First-principles data

Cu3Au-type ScPt₃, +4.5% uniaxial strain along [001]
functional: PBEsol
remark: without LO-TO splitting
highest optical phonon frequency at Γ: 231 1/cm